Calculated properties

formula; symmetry; method; remark; ΔE_mix vs. R-3c Sc₂O₃ and R-3c Ga₂O₃ [meV per atom]
ScGa3O6; R3; HSE03; doubtful: it includes the strain energy of another functional's geometry; 22.38
Ga1 O6 Sc3; R3; LDA; doubtful: it includes the strain energy of another functional's geometry; 24.21